Computed values

Sc2AuIn [P4/mmm] (external pressure of 0.5 GPa) was studied in DFT-PBEsol (remark: doubtful), where its ⟨vF⟩ equals 3.186 10⁵ m/s. Ge3S2Se [P4/mmm] was studied in DFT-PBEsol, where its E_form equals -0.26 eV/atom. Within DFT-HSE06, AlGa3Sb3P [R3m] is found to have an average electron effective mass of 0.16 mₑ. Within DFT-PBEsol, ordered Zn0.75Cd0.25O2 [R-3] is found to have a calculated band gap of 2.01 eV.